Simulation summary

r2SCAN meta-GGA gives In2Pd3Sb [Cmcm, orthorhombic] a lattice parameter a of 12.18 Å, a unit cell dimension b of 7.116 Å, a c of 5.599 Å, a ρ_calc of 9.177 g/cm3, an average distance from each atom to its closest neighbor of 2.713 Å and a shortest nearest-neighbor distance of 2.676 Å.

r2SCAN meta-GGA predicts that chromium incorporated on the iron sublattice (next to 4 Fe, 4 Mn and 4 Ni) in Ni2Fe2Mn [P4/mmm, tetragonal] (25% Cr) (remark: doubtful) has a lattice parameter a of 2.560 Å, a c of 17.83 Å, an average distance from the impurity site to the 12 nearest atoms of 2.569 Å and a per-atom volume change ΔV/V_0 of -1.049 %.

r2SCAN meta-GGA predicts that palladium incorporated on the platinum sublattice (site 3 of 3) in CuPt3La4 [Pmm2, orthorhombic] (1 in 12) has a lattice parameter a of 3.981 Å, a unit cell dimension b of 4.509 Å, a c of 11.31 Å, an average distance from the impurity site to the 9 nearest atoms of 3.071 Å and a per-atom volume change ΔV/V_0 of 0.131 %.

r2SCAN meta-GGA gives Mg substituting for Al in B2 RuAl [Pm-3m] (1 in 16) a lattice parameter a of 2.989 Å, an average distance from the impurity site to the 8 nearest atoms of 2.631 Å and a per-atom volume change ΔV/V_0 of 0.688 %.

r2SCAN meta-GGA gives Sn substituting for Al in Rh3Ga2Al2 [R-3m] (1 in 8) a lattice parameter a of 4.218 Å, a c of 20.38 Å, an average distance from the impurity site to the 7 nearest atoms of 2.641 Å and a per-atom volume change ΔV/V_0 of 1.804 %.

r2SCAN meta-GGA predicts that Cd4BeTe5 [I-4, tetragonal] has a lattice parameter a of 10.04 Å and a c of 6.389 Å.

r2SCAN meta-GGA gives Hf8C5N3 [R-3m] a lattice parameter a of 6.505 Å and a c of 15.94 Å.

HSE06 hybrid DFT gives antimony incorporated on the cobalt sublattice in wurtz-kesterite SnCoLi2S4 (1 in 4) a lattice parameter a of 6.535 Å, a unit cell dimension b of 6.867 Å, a c of 10.34 Å, an average distance from the impurity site to the 4 nearest atoms of 2.597 Å and a per-atom volume change ΔV/V_0 of 3.125 %.

r2SCAN meta-GGA predicts that Hf substituting for Zr in ZrNb3C2N2 [P4/mmm] (1 in 4) has a lattice parameter a of 3.167 Å, a c of 9.026 Å, an average distance from the impurity site to the 6 nearest atoms of 2.230 Å and a per-atom volume change ΔV/V_0 of -0.293 %.

DFT (PBEsol) predicts that Li2UN2 [P-3m1] has a lattice parameter a of 3.448 Å, a c of 5.480 Å, a ρ_calc of 8.237 g/cm3, an average distance from each atom to its closest neighbor of 2.147 Å and a shortest nearest-neighbor distance of 2.100 Å.

r2SCAN meta-GGA predicts that germanium incorporated on the aluminum sublattice in silver thioaluminate [P3m1, trigonal] (11.1% Ge) has a lattice parameter a of 3.534 Å, a c of 6.844 Å, an average distance from the impurity site to the 6 nearest atoms of 2.515 Å and a per-atom volume change ΔV/V_0 of 0.875 %.

r2SCAN meta-GGA predicts that Zn3MgBa2Si4 [P-4m2, tetragonal] has a lattice parameter a of 4.452 Å and a c of 10.78 Å.

HSE06 hybrid DFT predicts that Cl substituting for O (site 3 of 5) in ZnMoO4 [C2/m] (1 in 16) has a lattice parameter a of 11.53 Å, a unit cell dimension b of 10.28 Å, a c of 6.892 Å, a mean shortest interatomic distance from the doping site of 2.318 Å and a per-atom volume change ΔV/V_0 of 13.97 %.

r2SCAN meta-GGA gives silver incorporated on the calcium sublattice in CaGe2O5 [Pbam, orthorhombic] (1 in 4) a lattice parameter a of 7.358 Å, a unit cell dimension b of 8.224 Å, a c of 5.742 Å, an average distance from the impurity site to the 8 nearest atoms of 2.463 Å and a per-atom volume change ΔV/V_0 of 0.089 %.

r2SCAN meta-GGA gives Bi2InY [P4/mmm, tetragonal] a lattice parameter a of 4.240 Å, a c of 6.533 Å, a ρ_calc of 8.791 g/cm3, an average distance from each atom to its closest neighbor of 3.191 Å and a shortest nearest-neighbor distance of 3.116 Å.

r2SCAN meta-GGA gives GaMg2 [R32, rhombohedral] a lattice parameter a of 5.348 Å and a c of 14.60 Å.